Formula & Space group & Functional & CBM effective mass [mₑ] \\
\hline
Ba5P4 & Pnma, no. 62 & r²SCAN+rVV10 & 2.90 \\